First-principles data

| Compound | Symmetry | System | Functional | Remark | Result |
|---|---|---|---|---|---|
| Mo3VS8 | Imm2 | +4.5% shear strain between [100] and [001] | r²SCAN+D3(BJ) | - | electronic density of states near the Fermi level (within about 0.4 eV) 0.229 states/eV per atom; strain energy E_s 9.247 meV per atom; shear stress 3.726 GPa |
| Ti₆HfN₇ | I4/mmm | +2% biaxial strain in the (001) plane | DFT-r2SCAN | - | electronic density of states near the Fermi level (within about 0.4 eV) 0.427 states/eV per atom; strain energy E_s 14.97 meV per atom; mean biaxial stress (tension positive) 11.79 GPa |
| Ni₄O₅ | Cmcm | - | DFT-r2SCAN | - | electronic density of states near the Fermi level (within about 0.4 eV) 0.486 states/eV per atom; spin polarization near the Fermi level 38.21 %; largest local spin magnetic moment μ_spin 1.508 μB |
| TaNb₃O₈ | C222 | at 8 GPa | DFT-PBEsol | doubtful: the average over energy may be far from the value at the Fermi level itself, and can even change the other way | electronic density of states near the Fermi level (within about 0.4 eV) 0.195 states/eV per atom |
| Sc5Sn3 | P63/mcm | on the lattice of Ti5Sn3 | PW91 | - | electronic density of states near the Fermi level (within about 0.4 eV) 0.757 states/eV per atom |
| chromium(III) telluride | P3̄1c | - | DFT-PBEsol | doubtful: the average over energy may be far from the value at the Fermi level itself, and can even change the other way | electronic density of states near the Fermi level (within about 0.4 eV) 0.415 states/eV per atom |
| Al₁₂Nb | Im3̄ | - | DFT-PBE | - | electronic density of states near the Fermi level (within about 0.4 eV) 0.472 states/eV per atom |
| VInSe₄ | P2₁/c | spins alternating (001) planes | DFT-r2SCAN | - | electronic density of states near the Fermi level (within about 0.4 eV) 0.476 states/eV per atom; largest local spin magnetic moment μ_spin 1.762 μB |